single Mn adatom on unpassivated W-terminated WC(0001); transition-state theory on r²SCAN+rVV10 (remark: this method missed its lab check on barriers; functionals disagree on its spin); per-path rate constant for hopping in the lowest-barrier direction at 25 °C: 1.8e+10 s⁻¹; per-path rate constant for hopping in the lowest-barrier direction at 100 °C: 4.3e+10 s⁻¹
H_i in low-density a-InGaZnO$_{4}$ (ρ = 5.53 g/cm³); DFT (r2SCAN) (remark: a learned potential made the glass; not checked against measurements; in r2SCAN it would probably ionise first at some sites); std. dev. of the lowest single-hop energy barrier over sites, H migration among metal sites, charge state -1: 0.32 eV
AlN(0001), with OH on three in four of the top Al atoms and H2O on the rest, etch step *Al + *OH + HCl(g) → *Al-Cl + H2O(g) (HCl turning OH into H2O), 1.00 nm² cell; r²SCAN+rVV10 (remark: other bonds change too; the polar slab has an unscreened field; the surface is metastable, as it has a lower form); Al-Cl distance in the product between the atoms that were meant to bond: 3.79 Å
reaction Rh(EtCp)(cod)* + O* → Rh(cyclo[CCH2CH2CHCHCH2CH2CH])(EtCp)* + OH* on Rh(100), cod: 1,5-cyclooctadiene; optB88-vdW//rev-vdW-DF2 (remark: the same calculation in rev-vdW-DF2 missed its lab check; an adsorbed state has a lower form, perhaps behind a barrier); activation barrier from reactants adsorbed at infinite separation: 1.07 eV
reaction Al(CH3)3* → Al(CH3)2* + CH3* on Al-terminated γ-TiAl(110) precovered with 4.4 N(CH3)2 per nm², 1.37 nm² cell; rev-vdW-DF2 (remark: this method puts whole depositions too far uphill; an adsorbed state may be short-lived; it may split as it lands; the layer rearranges into a higher form than its reference, and a lower one may exist); ΔE$_{r}$ (each adsorbed species calculated separately): 0.05 eV
the aqueous cleavage of the Ge-O bond of Ge(OH)3-OGe(OH)3 (a cluster model of GeO2) by water, 6 further explicit waters, in pure water, associative path; ωB97M-V/C-PCM//B3LYP-D4 (remark: this method missed its lab check); maximum Gibbs energy rise from the reactants or any minimum to a later transition state at 25 °C: 46.9 kJ mol⁻¹; log10 of the pseudo-first-order Eyring rate constant per bond in s⁻¹ at 25 °C in pure water: 4.6
TaC in Fm$\bar{3}$m, No. 225, vacancy-mediated migration of iron, on Ta's site, paired with a vacancy of Ta; DFT (r2SCAN) (remark: not checked against measurements; activation energies built on it missed their lab check); E$_{m}$ (3D): 4.38 eV; highest saddle-point energy for solute jumps, relative to the most stable solute–vacancy pair: 1.61 eV
a-Al$_{2}$O$_{3}$-coated a-SiO$_{2}$, O atom (bonded to 2 Si at 1.55 to 1.68 Å with an angle of 146°; 2.4 Å from the defect's centre; 6.4 Å into the amorphous SiO2 from the other interface) at an O vacancy (charge +2; 5.9 Å into the amorphous SiO2 from the interface) in a stack; hybrid DFT (HSE06) (remark: one small model of the interface); oxygen partial atomic charge (IAO scheme, ground state): -0.86 e
Ir(100) with adsorbed IrF$_{5}$; r²SCAN+rVV10//rev-vdW-DF2 (remark: the same calculation in rev-vdW-DF2 missed its lab check); adsorption energy ΔE$_{ads}$ (exothermic negative): -4.77 eV; formation energy referenced to solid Ir and gas-phase HF and H$_{2}$: 1.55 eV
Y-V co-doped Pbcn HfO$_{2}$ (9.38 cat.% Y, 9.38 cat.% V), stress-free, one quasi-random Hf26Y3V3O64 cell; HSE06 on r²SCAN+rVV10 geometries (remark: not checked against measurements); total energy difference with respect to the polar Pca2_1 polymorph: -10.2 meV per formula unit
reaction W((CH3)3CN)2(N(CH3)2)2(g) + 9 H2(g) → W(s) + 2 N2(g) + 12 CH4(g); ωB97M-V with measured sublimation enthalpies (remark: this method missed its lab check); ΔH$_{r}$ at 298 K: -7.99 eV
gaseous ScH(NMe2)2, name: bis(dimethylamido)hydridoscandium; ωB97X-D3(BJ); Hirshfeld atomic charge of Sc: 0.64 e; Hirshfeld partial charge on the terminal hydrogen bound to the central scandium: -0.26 e; Hirshfeld fragment charge of each dimethylamide ligand: -0.19 e